Simulation summary

## LiCaGdS$_3$ [#12]
r2SCAN results
effective electron mass in the b direction: 0.30 m0
electron mass parallel to the c-axis: 0.40 m0
conduction-band effective mass along the bc-plane normal: 1.2 m0